First-principles data

With PET-MAD-S 1.6 (machine-learned potential), we obtain for ordered NbTe$_{0.25}$Se$_{0.75}$S (No. 6) (remark: doubtful: it includes the strain energy of another functional's geometry) an energy of mixing from NbSeS and NbTeS in the R3m structure of -2.599 meV/atom.